DFT results

formula & space group & case & method & remark & result \\
\hline
β-trisilicon tetranitride & - & C$_{\mathrm{N}}$, N site with Si coordination number 3 and average bond distance 1.74 Å, supercell moment 1 μB for charge 0, 0 μB for charge -1, metastable atomic arrangement for charge 0 & HISS & such values missed their lab check & relaxation energy in charge state 0, from the equilibrium geometry of charge state -1 0.85 eV; S (q = 0, from the q = -1 geometry) 9.7; energy of the effective phonon mode at charge 0, 1D configuration coordinate for the 0/-1 transition 79 meV; relaxation energy in charge state -1, from the equilibrium geometry of charge state 0 0.86 eV; S (q = -1, from the q = 0 geometry) 9.5; energy of the effective phonon mode at charge -1, 1D configuration coordinate for the 0/-1 transition 84 meV \\
gaseous MeN=CH2 & - & name: N-methylmethanimine & binary-encounter-Bethe (BEB) theory on Hartree-Fock orbitals with an ωB97M-V threshold & not checked against measurements & electron-impact total ionization cross section (TICS) at 70 eV 7.20 Å²; electron-impact total ionization cross section (TICS) at 100 eV 7.09 Å²; electron-impact total ionization cross section (TICS) at 200 eV 5.69 Å²; electron-impact total ionization cross section (TICS) at 500 eV 3.36 Å²; electron-impact total ionization cross section (TICS) at 1000 eV 2.05 Å² \\
gas-phase reaction Ir(EtCp)(C2H4)2 → Ir(C2H4)2 + EtCp & - & - & PBE0-D3(BJ) & not checked against measurements & bond dissociation energy at 298 K (as an enthalpy) 350.4 kJ/mol; entropy of reaction at 298 K and 1 bar 203 J/(mol K) \\
gas-phase reaction BMe3 + NH3 → BMe2(NH2) + CH4 & - & - & transition-state theory on PBE0-D3(BJ) & not checked against measurements; the barrier from the reactants' complex may be much higher & log10(k′/s⁻¹), with k′ the pseudo-first-order rate constant at 100 Pa co-reactant and 200 °C -7.4; log10(k′/s⁻¹), with k′ the pseudo-first-order rate constant at 100 Pa co-reactant and 300 °C -5.7; log10(k′/s⁻¹), with k′ the pseudo-first-order rate constant at 100 Pa co-reactant and 400 °C -4.4 \\
wurtzite ZnO & P63mc & Ru on Zn's site, charge +3, spin 1/2, about Cs symmetry, nucleus: Ru with 5 O at 1.77 to 2.08 Å, part of the defect and with the most spin & r²SCAN on HSE06 geometries & - & atomic spin population (Voronoi partitioning) 0.674 electrons \\
surface-hydroxylated (0001) α-Al$_2$O$_3$ (areal density of bridging OH = 15.3 nm⁻²) & - & surface O atom (bonded to H and 2 Al, and to Al of the adsorbate; donating an H bond to O; 0.1 Å below the adsorbate-free surface's top heavy atom) beside the adsorbed product of the step O-AlMe2* + O3 → O-AlMe(OOOMe)* (earlier: AlMe3 monomer binds at O-H and loses Me as CH4), coverage 0.73 × 10¹⁴ cm⁻² & PBEsol ΔSCF on r²SCAN+rVV10 geometries & its lab check passed, but had no case like this; the product may have lower forms & E$_B$(O 1s) (adsorbate-free surface E$_{vac}$ = 0, calibrated to one experimental line) 535.88 eV; O 1s relative binding energy (substrate line set to zero) 1.54 eV \\
amorphous In-Ga-Zn oxide (In:Ga:Zn = 1:4:1) & - & O atom (bonded to 2 Ga and 1 Zn; to 3 Ga and 1 Zn without the defect; 3.44 Å from the defect) at interstitial H (charge -1; as a hydroxyl; nearest metals Ga at 2.4 Å, Ga at 2.5 Å, In at 2.6 Å, Ga at 2.7 Å and In at 2.9 Å) & LAK on r²SCAN geometries & such values missed their lab check; a learned potential made the glass; metals trap two of the electrons, and in HSE06 such forms are almost never as stable as charge +1; includes a lasting rearrangement of the glass & C_Q(¹⁷O) 5.02 MHz \\
RuAl(110) (clean surface) & - & surface Ru atom (bonded to H, 6 Al and 4 Ru, and to C and Ru of the adsorbate; 0.1 Å above the adsorbate-free surface's top heavy atom) beside intact adsorbed Ru(EtCp)2, coverage 1.00 × 10¹⁴ cm⁻² & r²SCAN+rVV10 & partly dissociated, with a bond stretched by over 18%; at best metastable, as a reacted form is lower & r(Ru-H) 1.90 Å; smallest bonded Ru–Al distance 2.57 Å; longest Ru–Al bond 2.67 Å; min. Ru-Ru bond distance 2.99 Å; max. Ru-Ru bond distance 3.05 Å; Ru–C bond length to the adsorbate 2.24 Å \\
calcium difluoride (CaF$_2$) & Fm-3m & Zr$_{\mathrm{Ca}}$, under the most favourable growth conditions for the dopant, Δμ_Zr = 0 eV and Δμ_Ca = -2.43 eV relative to the elemental phases & r²SCAN with HSE06 band edges & not checked against measurements & energy of formation for net charge +2 with the electron chemical potential at the VBM -12.02 eV; energy of formation for net charge +1 with the electron chemical potential at the VBM -5.92 eV; energy of formation for net charge 0 with the electron chemical potential at the VBM 1.53 eV; formation energy for E$_F$ in the middle of the band gap -2.57 eV \\
amorphous InGaZnO4 of low density (5.53 g/cm³) & - & 24 In atoms, defect-free, quenched sample 4 & r²SCAN with semicore states & such values missed their lab check, which had only other elements; a learned potential made the glass & absolute indium-115 quadrupolar coupling C_Q averaged over all indium atoms 248 MHz; average magnitude of C_Q(¹¹⁵In) for the 16 In atoms bonded to 5 O 259 MHz; average magnitude of C_Q(¹¹⁵In) for the 8 In atoms bonded to 6 O 226 MHz \\
aqueous-phase scission of the hafnium–oxygen bond in Hf(OH)$_3$-OHf(OH)$_3$ (a molecular model for HfO$_2$) by the F⁻ ion & - & 1 further explicit water, etchant at 1 mol/L, a path on which the metal first binds the new group & PBE0-D3(BJ)/SMD//B3LYP-D4 & this method missed its lab check; includes the metal's uptake of water; the metal may hold too few waters; with so few waters the separated reactants lie too high, so the etchant seems too reactive; forms with a further bridge, which can be much lower, were left out & ΔG$_{PC}$ relative to isolated reactants (T = 25 °C) -44.2 kJ/mol \\
(110) face of bare molybdenum & - & ordered monolayer of the phosphonic acid C12H24F3O3P (R-PO(OH)2 → RPO3H* + ½ H2, R = 12,12,12-trifluorododecyl), areal density 3.58 nm⁻², 1-molecule supercell & optB88-vdW on rev-vdW-DF2 geometries & not checked against measurements & ΔE$_{rxn}$ per molecule (vs uncoated surface + gas, negative if favourable) -4.21 eV \\